First-principles data

compound & space group & system & method & remark & ¹⁷O isotropic hyperfine coupling constant [MHz] & ¹⁷O dipolar hyperfine coupling T (A∥ = a$_{iso}$ + 2T) [MHz] & ¹⁷O nuclear quadrupole coupling e²Qq/h [MHz] & ∫(ρ↑ − ρ↓) dV over the atom's Voronoi cell [electrons] \\
\hline
α-quartz SiO2 & P3221 & Ge on Si's site next to interstitial O, charge +2, spin 1, about C1 symmetry, nucleus: O with 2 Si at 1.61 to 1.62 Å, 2.81 Å from the atom with the most spin & DD-PBE0 on HSE06 geometries & - & -1.04 & -1.01 & -5.48 & 0.007 \\
monoclinic HfO$_2$ & P2$_1$/c & C$_{\mathrm{i}}$ center, charge +3, spin 1/2, about C1 symmetry, nucleus: O with 1 C at 1.35 Å and 3 Hf at 2.23 to 2.41 Å, 1.35 Å from the atom with the most spin & DD-PBE0 on HSE06 geometries & this charge is never the stable one & -24.4 & -16.7 & -7.76 & 0.092 \\